Task: estimate the LAK on r²SCAN geometries result for an O atom (neighbours Ga at 1.84 Å (which has 4 O), Ga at 1.85 Å (4 O), In at 2.17 Å (3 O); 2.86 Å from the defect) at an O vacancy holding one H (charge 0; as H on metal; the missing O was bonded to 4 In; nearest metals In at 2.2 Å, In at 2.3 Å, In at 2.6 Å, In at 2.7 Å and Ga at 3.6 Å) in amorphous InGaZnO4 of low density (5.53 g/cm³) (remark: a learned potential made the glass; this form is never the stable one in HSE06).
Answer: s contribution to the local spin moment in the PAW sphere 0.012 electrons and spin-up minus spin-down p occupancy of the atom's PAW sphere 0.062 electrons

Q: What does HSE06 on r²SCAN geometries give for an H atom (neighbours Zn at 1.65 Å (which has 3 O), Zn at 1.71 Å (3 O); nearest O at 2.91 and 2.96 Å) at an O vacancy holding one H (charge 0; as H on metal; the missing O was bonded to 1 Ga and 2 Zn; nearest metals Zn at 1.7 Å, Ga at 1.9 Å, Zn at 2.3 Å, Zn at 3.2 Å and Zn at 3.4 Å) in non-crystalline Ga-Zn oxide of metal composition Ga:Zn = 1:2 (remark: a learned potential made the glass; it may ionize in a larger cell; this form is never the stable one in HSE06)?
A: The s contribution to the local spin moment in the PAW sphere is 0.038 electrons.

Task: estimate the r²SCAN result for a Ga atom (neighbours O at 1.88, 1.91 and 1.91 Å; nearest metal Zn at 2.66 Å; 3.56 Å from the defect) with the most spin in its sphere at an O vacancy holding one H (charge 0; as H on metal; the missing O was bonded to 1 In, 2 Ga and 1 Zn; nearest metals Ga at 1.8 Å, Ga at 2.2 Å, In at 2.4 Å, Zn at 2.9 Å and Ga at 3.6 Å) in In-Ga-Zn oxide (amorphous, 2:3:1 metal atomic ratio) (remark: a learned potential made the glass; it may ionize in a larger cell; this form is never the stable one in HSE06).
Answer: s contribution to the local spin moment in the PAW sphere 0.139 electrons, spin-up minus spin-down p occupancy of the atom's PAW sphere 0.070 electrons and l = 2 spin population in the atom's PAW augmentation sphere 0.008 electrons

Q: What does HSE06 on r²SCAN geometries give for an H atom (neighbours In at 1.90 Å (which has 3 O), In at 2.00 Å (5 O); nearest O at 2.80 and 2.85 Å) at an O vacancy holding one H (charge 0; as H on metal; the missing O was bonded to 3 In; nearest metals In at 1.8 Å, In at 2.3 Å, In at 2.3 Å, Zn at 3.1 Å and In at 3.5 Å) in non-crystalline In-Zn oxide of metal composition In:Zn = 2:1 (remark: a learned potential made the glass; it may ionize in a larger cell; this form is never the stable one in HSE06)?
A: The s contribution to the local spin moment in the PAW sphere is 0.055 electrons.

Task: estimate the HSE06 on r²SCAN geometries result for an O atom (neighbours In at 2.08 Å (which has 4 O), In at 2.21 Å (5 O), In at 2.32 Å (6 O), In at 2.34 Å (4 O); 3.19 Å from the defect) at an O vacancy holding one H (charge 0; as H on metal; the missing O was bonded to 1 In and 3 Zn; nearest metals Zn at 2.0 Å, Zn at 2.0 Å, In at 2.2 Å, Zn at 2.8 Å and In at 3.0 Å) in In-Ga-Zn oxide (amorphous, 3:1:1 metal atomic ratio) (remark: a learned potential made the glass; it may ionize in a larger cell; this form is never the stable one in HSE06).
Answer: s contribution to the local spin moment in the PAW sphere 0.015 electrons and spin-up minus spin-down p occupancy of the atom's PAW sphere 0.104 electrons

Task: estimate the r²SCAN result for a Zn atom (neighbours O at 1.87, 2.00 and 2.01 Å; nearest metal In at 2.86 Å; 2.04 Å from the defect) at an O vacancy with one H 3.3 Å away (charge 0; as H on metal; the missing O was bonded to 4 Zn; the metals nearest to the vacant site are In at 1.8 Å, Zn at 2.0 Å, Zn at 2.1 Å, In at 2.5 Å and Zn at 3.4 Å) in non-crystalline In-Zn oxide of metal composition In:Zn = 1:5 (remark: a learned potential made the glass; it may ionize in a larger cell; this form is never the stable one in HSE06).
Answer: s contribution to the local spin moment in the PAW sphere 0.045 electrons, spin-up minus spin-down p occupancy of the atom's PAW sphere 0.044 electrons and l = 2 spin population in the atom's PAW augmentation sphere 0.006 electrons

Task: estimate the LAK on r²SCAN geometries result for an In atom (neighbours O at 2.10, 2.11, 2.11, 2.15 and 2.21 Å; nearest metal Ga at 3.04 Å; 4.73 Å from the defect) at an O vacancy holding one H (charge 0; as H on metal; the missing O was bonded to 1 In and 2 Ga; nearest metals Ga at 1.7 Å, In at 2.2 Å, Ga at 2.8 Å, Ga at 2.8 Å and Ga at 3.3 Å) in In-Ga-Zn oxide (amorphous, 1:3:2 metal atomic ratio) (remark: a learned potential made the glass; this form is never the stable one in HSE06).
Answer: s contribution to the local spin moment in the PAW sphere 0.002 electrons, spin-up minus spin-down p occupancy of the atom's PAW sphere 0.000 electrons and l = 2 spin population in the atom's PAW augmentation sphere 0.000 electrons

Q: What does LAK on r²SCAN geometries give for an H atom (neighbours Zn at 1.62 Å (which has 3 O), In at 1.97 Å (6 O); nearest O at 2.52 and 2.67 Å) at an O vacancy holding one H (charge 0; as H on metal; the missing O was bonded to 2 In and 2 Zn; nearest metals In at 2.0 Å, Zn at 2.1 Å, Zn at 2.3 Å, In at 2.6 Å and Zn at 2.7 Å) in non-crystalline In-Zn oxide of metal composition In:Zn = 1:3 (remark: a learned potential made the glass; it may ionize in a larger cell; this form is never the stable one in HSE06)?
A: The s contribution to the local spin moment in the PAW sphere is 0.003 electrons.

Task: estimate the LAK on r²SCAN geometries result for an In atom (neighbours O at 2.03, 2.13, 2.14, 2.17 and 2.23 Å; nearest metal Ga at 3.10 Å; 4.31 Å from the defect) at an O vacancy with one H 3.2 Å away (charge 0; as H on metal; the missing O was bonded to 2 Ga and 1 Zn; the metals nearest to the vacant site are Ga at 1.8 Å, In at 1.9 Å, Zn at 1.9 Å, Ga at 3.2 Å and Ga at 3.3 Å) in In-Ga-Zn oxide (amorphous, 2:1:1 metal atomic ratio) (remark: a learned potential made the glass; this form is never the stable one in HSE06).
Answer: s contribution to the local spin moment in the PAW sphere 0.002 electrons, spin-up minus spin-down p occupancy of the atom's PAW sphere 0.001 electrons and l = 2 spin population in the atom's PAW augmentation sphere 0.000 electrons

Task: estimate the LAK on r²SCAN geometries result for an O atom (neighbours Ga at 1.91 Å (which has 5 O), Ga at 1.98 Å (4 O), Ga at 1.99 Å (6 O), Zn at 2.31 Å (5 O); 2.92 Å from the defect) at an O vacancy holding one H (charge 0; as H on metal; the missing O was bonded to 2 Ga; nearest metals Ga at 1.7 Å, Ga at 2.1 Å, Ga at 2.7 Å, Zn at 2.8 Å and Zn at 3.1 Å) in In-Ga-Zn oxide (amorphous, 1:4:1 metal atomic ratio) (remark: a learned potential made the glass; it may ionize in a larger cell; this form is never the stable one in HSE06).
Answer: s contribution to the local spin moment in the PAW sphere 0.006 electrons and spin-up minus spin-down p occupancy of the atom's PAW sphere 0.053 electrons

Q: What does HSE06 on r²SCAN geometries give for a Zn atom (neighbours O at 1.92, 1.96, 2.05 and 2.08 Å; nearest metal Ga at 2.82 Å; 5.16 Å from the defect) at an O vacancy (charge +1; the missing O was bonded to 2 Ga and 1 Zn; nearest metals Ga at 1.9 Å, Zn at 2.2 Å, Ga at 2.7 Å, Ga at 3.1 Å and Ga at 3.3 Å) in non-crystalline Ga-Zn oxide of metal composition Ga:Zn = 2:1 (remark: a learned potential made the glass; this form is never the stable one in HSE06)?
A: The s contribution to the local spin moment in the PAW sphere is 0.003 electrons, the spin-up minus spin-down p occupancy of the atom's PAW sphere is 0.003 electrons and the l = 2 spin population in the atom's PAW augmentation sphere is 0.001 electrons.

Q: What does r²SCAN give for a Zn atom (neighbours O at 1.94, 1.97, 2.04 and 2.05 Å; nearest metal Ga at 3.18 Å; 5.08 Å from the defect) at an O vacancy holding one H (charge 0; as H on metal; the missing O was bonded to 2 Ga and 1 Zn; nearest metals Ga at 1.9 Å, Ga at 2.1 Å, Zn at 2.5 Å, Zn at 2.8 Å and Zn at 2.8 Å) in non-crystalline Ga-Zn oxide of metal composition Ga:Zn = 1:5 (remark: a learned potential made the glass; it may ionize in a larger cell; this form is never the stable one in HSE06)?
A: The s contribution to the local spin moment in the PAW sphere is 0.002 electrons, the spin-up minus spin-down p occupancy of the atom's PAW sphere is 0.001 electrons and the l = 2 spin population in the atom's PAW augmentation sphere is 0.001 electrons.

Task: estimate the LAK on r²SCAN geometries result for an In atom (neighbours O at 2.11, 2.12, 2.13, 2.15 and 2.25 Å; nearest metal Zn at 2.99 Å; 2.02 Å from the defect) at an O vacancy with one H 2.4 Å away (charge 0; as H on metal; the missing O was bonded to 2 In and 2 Zn; the metals nearest to the vacant site are In at 1.8 Å, In at 2.0 Å, In at 2.5 Å, Zn at 2.5 Å and Zn at 2.8 Å) in amorphous In-Ga-Zn oxide (In:Ga:Zn = 5:1:6) (remark: a learned potential made the glass; it may ionize in a larger cell; this form is never the stable one in HSE06).
Answer: s contribution to the local spin moment in the PAW sphere 0.026 electrons, spin-up minus spin-down p occupancy of the atom's PAW sphere 0.033 electrons and l = 2 spin population in the atom's PAW augmentation sphere 0.012 electrons

Q: What does LAK on r²SCAN geometries give for an In atom (neighbours O at 2.12, 2.14, 2.18, 2.21, 2.22 and 2.29 Å; nearest metal In at 3.00 Å; 4.63 Å from the defect) at an O vacancy with one H 3.3 Å away (charge 0; as H on metal; the missing O was bonded to 3 In; the metals nearest to the vacant site are In at 1.6 Å, In at 2.1 Å, In at 2.4 Å, In at 3.1 Å and In at 3.8 Å) in amorphous In2O3 (a-In2O3) (remark: a learned potential made the glass; this form is never the stable one in HSE06)?
A: The s contribution to the local spin moment in the PAW sphere is 0.003 electrons, the spin-up minus spin-down p occupancy of the atom's PAW sphere is 0.003 electrons and the l = 2 spin population in the atom's PAW augmentation sphere is 0.002 electrons.

Q: What does r²SCAN give for an In atom (neighbours O at 2.10, 2.10, 2.12 and 2.13 Å; nearest metal Zn at 2.77 Å; 2.32 Å from the defect) with the most spin in its sphere at an O vacancy holding one H (charge 0; as H on metal; the missing O was bonded to 2 In and 1 Zn; nearest metals Zn at 1.8 Å, In at 2.2 Å, In at 2.3 Å, Zn at 2.9 Å and Ga at 3.5 Å) in In-Ga-Zn oxide (amorphous, 2:1:2 metal atomic ratio) (remark: a learned potential made the glass; it may ionize in a larger cell; this form is never the stable one in HSE06)?
A: The s contribution to the local spin moment in the PAW sphere is 0.074 electrons, the spin-up minus spin-down p occupancy of the atom's PAW sphere is 0.057 electrons and the l = 2 spin population in the atom's PAW augmentation sphere is 0.015 electrons.

Task: estimate the LAK on r²SCAN geometries result for an O atom (neighbours Ga at 1.83 Å (which has 4 O), Zn at 1.99 Å (4 O), In at 2.08 Å (3 O); 3.24 Å from the defect) at an O vacancy holding one H (charge 0; as H on metal; the missing O was bonded to 1 Ga and 2 Zn; nearest metals Ga at 1.9 Å, Zn at 2.0 Å, Zn at 2.3 Å, In at 2.8 Å and Zn at 3.5 Å) in In-Ga-Zn oxide (amorphous, 1:1:4 metal atomic ratio) (remark: a learned potential made the glass; it may ionize in a larger cell; this form is never the stable one in HSE06).
Answer: s contribution to the local spin moment in the PAW sphere 0.008 electrons and spin-up minus spin-down p occupancy of the atom's PAW sphere 0.064 electrons